Task: estimate the BLYP result for trigonal SnGeSi₄ (P-3m1, #164).
Answer: near-Fermi-level density of states (DOS, window half-width ≈ 0.4 eV) 0.106 states/eV per atom

Q: What does r²SCAN give for trigonal Pd₂AuTe₆ (P-31m, #162) (-2.4% equibiaxial strain in (0001))?
A: The strain-induced change in total energy is 11.31 meV atom⁻¹ and the ⟨σ∥⟩ (tension positive) is -2.996 GPa.

Task: estimate the MS2 result for cubic Sn₃As₄ (P-43m, #215) (3 GPa).
Answer: hole effective mass mh* harmonically averaged over directions 0.328 m_0

Q: What does r²SCAN give for rhombohedral In₄Al₃N₂As₅ (R3m, #160)?
A: The heat of formation is -0.27 eV/atom.

Task: estimate the DFT-LDA result for rhombohedral ScGe₂BiS₅ (R3m, #160).
Answer: heat of formation -0.85 eV/atom

Q: What does GGA-PBEsol give for SrGeSe2 (Pmc21) (on the lattice of SrSnSe2)?
A: The hole effective mass mh* harmonically averaged over directions is 0.418 m_0.

Task: estimate the GGA-PBEsol result for In2Si2O7 (C2/m) (-3% biaxial strain in the (010) plane) (remark: doubtful).
Answer: hole effective mass mh* harmonically averaged over directions 2.027 m_0

Q: What does GGA-PBEsol give for orthorhombic Zr₃Pb₃C₄Ge₂ (Pmm2, #25)?
A: The heat of formation is 0.74 eV/atom.

Q: What does r²SCAN+rVV10 give for trigonal VMo₂TaSe₈ (P3m1, #156) (in the unit cell of VMo₂TaS₈)?
A: The nearest-neighbor distance averaged over all atoms is 2.497 Å and the ⟨d⟩ from the Se site to its 3 NNs is 2.497 Å.

Q: What does HSE06+D3 give for triclinic C₉H₁₁NS₃ (P1, #1)?
A: The density is 1.375 g/cm^3, the nearest-neighbor distance averaged over all atoms is 1.191 Å, the lattice parameter a is 5.110 Å, the b-axis lattice constant is 7.036 Å, the c-axis lattice parameter is 8.032 Å and the avg. 1NN shell distance (S site) is 1.629 Å.

Task: estimate the GGA-PBEsol result for rhombohedral In₄BSb₂As₃ (R3m, #160).
Answer: heat of formation 0.18 eV/atom

Task: estimate the r²SCAN result for Na2PbI4 (P2/m).
Answer: total energy with respect to the Cmmm-ordered phase 38.92 meV atom⁻¹